Simulation summary

Compound & Space group & Case & Theory & Remark & Energy of cleavage [J/m²] \\
\hline
NpSeO5 & P2_1/m, #11 & two-dimensional (2D) nanosheet, 1-layer-thick film & rVV10 & doubtful: the cells may be in different spin or electronic states, so their differences needn't come from the stated change & 0.5 \\
SnGeSSe3 & P2_1/m, #11 & two-dimensional (2D) nanosheet, 2-layer slab & HSE06+D3 & - & 0.2 \\
Mo3S3SeTe2 & Cm, #8 & two-dimensional (2D) nanosheet, 2-layer slab & rVV10 & - & 0.5 \\
Pb2CaO2Cl2 & C2/m, #12 & two-dimensional (2D) nanosheet, 1-layer-thick film & vdW-DF2 & - & 0.4 \\